First-principles data

[r²SCAN+rVV10] bare Rh(111), loss peak (mostly the C-H stretch of CH3 bonded to N; the higher in wavenumber of 2 such) in the infrared difference spectrum (after less before, reacting groups only, field normal to the surface, 20 cm-1 line width) of the step NMe2* + H* → HNMe2 (earlier: HNMe2 dissociates at a bond to H), 1.0 nm² cell (remark: not checked against measurements; the product may have lower forms): loss of infrared intensity per cell, expressed as that of a single line of equal height = 43 km/mol
[r²SCAN+rVV10] α-cristobalite SiO2(101) surface with 4.9 single silanol groups per nm², loss peak (mostly the umbrella of CH3 bonded to Si) in the infrared difference spectrum (after less before, reacting groups only, field normal to the surface, 20 cm-1 line width) of the step O-SiMe3* + SiCl4 → O-SiCl3* + SiMe3Cl (earlier: SiMe3(NMe2) binds at O-H and loses NMe2 as HNMe2), 1.6 nm² cell (remark: not checked against measurements; the product may have lower forms): loss of infrared intensity per cell, expressed as that of a single line of equal height = 15 km/mol
[r²SCAN+rVV10] hydroxylated m-HfO2(-111) with 2.3 terminal and 2.3 bridging OH groups per nm², loss peak (mostly the O-H stretch of OH bonded to Hf) in the infrared difference spectrum (after less before, reacting groups only, field normal to the surface, 20 cm-1 line width) of the step O-H* + InMe3 → O-InMe2* + CH4, 1.3 nm² cell (remark: not checked against measurements; noisy force constants; the product may have lower forms): loss of infrared intensity per cell, expressed as that of a single line of equal height = 13 km/mol
[r²SCAN+rVV10] H-covered Si(111) surface, loss peak (mostly the Ge-H stretch of GeH bonded to three Si) in the infrared difference spectrum (after less before, reacting groups only, field normal to the surface, 20 cm-1 line width) of the step H* + H* → H2(g) (at two neighbouring top atoms (Ge-H and Ge-H)), 1.2 nm² cell (remark: not checked against measurements; the product may have lower forms): loss of infrared intensity per cell, expressed as that of a single line of equal height = 49 km/mol
[r²SCAN+rVV10] surface-hydroxylated α-Al2O3(0001) with bridge-bonded OH at an areal density of 15.3 nm⁻², loss peak (mostly the antisymmetric C-H stretch of CH3 bonded to Si) in the infrared difference spectrum (after less before, reacting groups only, field normal to the surface, 20 cm-1 line width) of the step O-SiMe3* + ZnEt2 → O-ZnEt* + SiMe3Et (earlier: SiMe3(NMe2) binds at O-H and loses NMe2 as HNMe2), 1.4 nm² cell (remark: not checked against measurements; the product may have lower forms): loss of infrared intensity per cell, expressed as that of a single line of equal height = 30 km/mol
[r²SCAN+rVV10] amorphous InGaZnO4 with 6.9 OH per nm², loss peak (mostly the O-H stretch of weakly hydrogen-bonded OH bonded to Ga) in the infrared difference spectrum (after less before, reacting groups only, field normal to the surface, 20 cm-1 line width) of the step O-H* + O-SiH2(NHtBu)* → (O)2SiH2* + tBuNH2 (earlier: SiH2(NHtBu)2 binds at O-H and loses NHtBu as tBuNH2), 1.2 nm² cell (remark: not checked against measurements; one small patch, and a learned potential made the glass; the product may have lower forms): loss of infrared intensity per cell, expressed as that of a single line of equal height = 17 km/mol
[r²SCAN+rVV10] (0001)-oriented β-Si3N4 with 6.0 NH2 and 6.0 NH surface species per nm², loss peak (mostly the N-H stretch of hydrogen-bonded NH2 bonded to Hf and Si; the higher in wavenumber of 2 such) in the infrared difference spectrum (after less before, reacting groups only, field normal to the surface, 20 cm-1 line width) of the step N-H* + N-Hf(NH2)3* → (N)2Hf(NH2)2* + NH3 (earlier: HfCl4 binds at N-H and loses Cl as HCl, then NH3 replaces the grafted group's Cl with NH2, releasing HCl (three times)), 1.5 nm² cell (remark: not checked against measurements; the product may have lower forms): loss of infrared intensity per cell, expressed as that of a single line of equal height = 14 km/mol
[r²SCAN+rVV10] GaN(10-10) with 1 ML NH2 atop surface Ga and 1 ML H atop surface N (one per site), loss peak (mostly the N-H stretch of weakly hydrogen-bonded NH bonded to three Ga) in the infrared difference spectrum (after less before, reacting groups only, field normal to the surface, 20 cm-1 line width) of the step N-H* + HfCl4 → N-HfCl3* + HCl, 1.0 nm² cell (remark: not checked against measurements; the product may have lower forms): loss of infrared intensity per cell, expressed as that of a single line of equal height = 8.0 km/mol
[r²SCAN+rVV10] pristine Mo(110), loss peak (mostly the umbrella of CH3 bonded to Si) in the infrared difference spectrum (after less before, reacting groups only, field normal to the surface, 20 cm-1 line width) of the step F* + SiMe3* → SiMe3F (earlier: SiMe3F dissociates at its bond to F), 1.1 nm² cell (remark: not checked against measurements; the product may have lower forms): loss of infrared intensity per cell, expressed as that of a single line of equal height = 2.1 km/mol